r²SCAN+U predicts that BeNiAl3BO8 [Pmc21] has a formation energy of -2.91 eV per atom.
PBEsol gives Ti5Ge4 [Pnma] a volume of 15.6 Å³ per atom.
r²SCAN gives YBO3 [R-3c] a calculated least direct gap of 5.80 eV.
r²SCAN+rVV10 predicts that the MgIn30TcSe40S8 (001) surface [P1] has a surface energy of 0.39 J/m².
HSE06 gives Ag3SbS4 [Pmn2_1] a calculated band gap of 1.33 eV.
r²SCAN+rVV10 gives Ti9W2O24 [C2] a calculated band gap of 1.49 eV.
the study of a defect (r²SCAN, against HSE06's band edges, with one trapped carrier's self-interaction removed) predicts that a Li dopant on a Zn site (LiZn) in Zn2SnO4 [P4_122] has a dopant's formation energy in mid-gap of 0.98 eV.
r²SCAN gives MnRuIrSn [P42/mmc] a volume of 15.2 Å³ per atom.
HSE06 gives 2H-ZnSe a calculated least direct gap of 2.51 eV. Experiment gives it a band gap of 2.8 eV (wurtzite, 300 K, direct).
r²SCAN gives Lu2Cr3O12 [Fddd] a bulk modulus of 79 GPa.
r²SCAN predicts that the (20-25) surface of Y2Ru3Ir [R-3m] has a surface energy of 2.15 J/m².
r²SCAN+U predicts that Rh2O3(II)-type Fe2O3 [Pbcn] has a formation energy of -1.65 eV per atom. Measurements on Fe2O3 (R-3c) find a formation enthalpy of -825.5 kJ/mol (298 K).
HSE06 predicts that Ca2La2Re2O9 [P321] has a largest atomic moment of 1.07 μB and a magnetisation of 0.00 T.
r²SCAN gives Na3GaO3 [P2_1/c] a net magnetic moment of 0.00 μB per atom.
r²SCAN gives TaMn4Cu27 [R3m] a volume of 12.0 Å³ per atom.
r²SCAN+rVV10 gives Li4CuGa2AsS8 [P-42m] a volume of 19.2 Å³ per atom.